{"formula": "V2MoRu", "sg": "P4/mmm", "xc": "LAK", "remark": "doubtful: it includes the strain energy of another functional's geometry", "E_f [eV per atom]": -0.32}
{"formula": "Rb2ThPbSeS3", "sg": "Pm", "xc": "HSE", "E_f [eV per atom]": -1.51}
{"formula": "InAl4PSb4", "sg": "R3m", "xc": "GGA-PBEsol", "E_f [eV per atom]": -0.13}
{"formula": "K2H2S", "sg": "C2/c", "xc": "r2SCAN+D3(BJ)", "remark": "doubtful: it includes the strain energy of another functional's geometry", "E_f [eV per atom]": -0.82}